tetragonal WPtNi (I4mm) by PET-OMat-S (machine-learned potential) → heat of formation -0.15 eV atom⁻¹
orthorhombic Sr2Ga3 (Fdd2) by PET-OMat-S (machine-learned potential) → heat of formation -0.40 eV atom⁻¹
Ti3V2N4 (C2/m) by BEEF-vdW (remark: doubtful: it includes the strain energy of another functional's geometry) → heat of formation -1.37 eV atom⁻¹
monoclinic ScSb5Se3Te6 (Cm) by MACE-MPA-0+D3(BJ) (machine-learned potential) → heat of formation -0.40 eV atom⁻¹
monoclinic Ba3Zn4Ge2 (C2/m) by r2SCAN+SOC (remark: doubtful: it includes the strain energy of another functional's geometry) → heat of formation -0.45 eV atom⁻¹
tetragonal Mg3CdSc6Ag2 (I4mm) by MACE-MPA-0 (machine-learned potential) → heat of formation -0.16 eV atom⁻¹
cubic Sc5CuS8 (F-43m) by BLYP (remark: doubtful: it includes the strain energy of another functional's geometry) → heat of formation -1.79 eV atom⁻¹
monoclinic Ca2PbBr6 (C2/m), free-standing 2D crystal, thickness 1 layer by r2SCAN+rVV10+SOC (remark: doubtful: it includes the strain energy of another functional's geometry) → heat of formation -1.99 eV atom⁻¹
monoclinic Sr2PdGe2 (C2/m) by vdW-DF3-opt2 (remark: doubtful: it includes the strain energy of another functional's geometry) → heat of formation -0.71 eV atom⁻¹
MgCd3Hg3S7 (Cm) by LDA → heat of formation -0.68 eV atom⁻¹
rhombohedral Zr3TiSe8 (R-3m) by rev-vdW-DF2 → heat of formation -1.29 eV atom⁻¹
NbPdSi (Pnma) by MS1 (remark: doubtful: it includes the strain energy of another functional's geometry) → heat of formation -0.70 eV atom⁻¹
trigonal Co2NiTe6 (P-31m) by MS1 (remark: doubtful: it includes the strain energy of another functional's geometry) → heat of formation -0.31 eV atom⁻¹
orthorhombic Bi2P2TeS (Pmn2_1) by PBEsol → heat of formation -0.01 eV atom⁻¹
monoclinic Ge4Sn3Si3C6 (Cm) by HSE06 (remark: doubtful: it includes the strain energy of another functional's geometry) → heat of formation 0.53 eV atom⁻¹
trigonal Hf2TiSe6 (P-31m), free-standing 2D crystal, thickness 1 layer by optB86b-vdW (remark: doubtful: it includes the strain energy of another functional's geometry) → heat of formation -1.18 eV atom⁻¹